DFT results

Compound	Symmetry	System	Functional	Remark	Vertical emission energy if radiative (electron capture at charge 0) [eV]	Vertical photoionization energy (electron release from charge -1) [eV]
monoclinic HfO2	P21/c	interstitial Ir, net spin 1 μB at charge 0 and 0 μB at charge -1, in a metastable form at charge -1	hybrid DFT (HSE06)	one charge is never the lowest (negative U); such energies were too low in their lab check	0.35	3.00